crystal, symmetry, case, method, remark, E_form [eV per atom]
As1 C1 Li1 O1, "Cmcm, #63", -, r2SCAN+D3(BJ), -, -0.5
ordered Ir₂Ge₀.₅Si₀.₅, "P4/mmm, #123", -, r2SCAN+rVV10, -, -0.3
Ag4 Sc3 Y1, "P4/mmm, #123", -, MS-B86bl, doubtful: it includes the strain energy of another functional's geometry, -0.4
ordered In₁.₅Al₀.₅Te₃, "R3, #146", -, DFT (r2SCAN), -, -0.4
Au4 Cu1 Mg2, "I4/mmm, #139", -, PET-OMat-S (machine-learned potential), -, -0.4
Mo1 Ru1 Ta1 V1, "F4̄3m, #216", -, hybrid DFT (HSE06), -, -0.4
Al2 O11 Si1 Sn3, "P1, #1", -, HSE06+D3(BJ), -, -2.1
Li1 Na1 O4 S1, "I4̄, #82", -, DFT (r2SCAN), -, -2.0
Ag1 W2, "Fmmm, #69", -, r2SCAN-L, -, 0.5
ordered Cs₂.₅Na₀.₅H₂F, "Cmmm, #65", -, DFT-LDA, -, -1.2
As2 B2 Ba1 O7, "R32, #155", -, DFT (r2SCAN), -, -2.3
β-BiNbO₄, -, -, SevenNet-l3i5+D3(BJ) (machine-learned potential), -, -2.1
Ta3V3Se4, Amm2, -, DFT (r2SCAN), doubtful: it includes the strain energy of another functional's geometry, -0.6
Bi1 O6 Pb1 Pt1, "P312, #149", -, MACE-MPA-0 (machine-learned potential), -, -1.0
ordered Zn₀.₅Cd₀.₅Se₀.₂₅S₀.₇₅, "P1, #1", -, DFT (PBEsol), -, -0.6
MnGa2, P6/mmm, -, PET-OMat-S (machine-learned potential), doubtful: it relaxed to a cell whose proportions differ from the given one's by over 8%, 0.1
Ag2 O4 Zn1, "I4₁/a, #88", -, DFT (PBEsol), -, -0.4
Y2Co2RhPb, C2/m, -, DFT (PBEsol), -, -0.2
Ba1 Ra1 Se2, "P4/mmm, #123", 1 + 1 superlattice, DFT (PBEsol), -, -2.0
C1 Mg2 N1 V4, "P3̄m1, #164", -, mBEEF, -, -0.4
C3 V1 Zr2, "P4/mmm, #123", -, DFT (PBEsol), -, -0.6
KMg4Sb3, R-3m, -, WC, -, -0.5
Rb2NaP, P63/mmc, -, vdW-DF3-opt2, -, -0.3
Cd2SeTe, Pmn21, -, TPSS, -, -0.5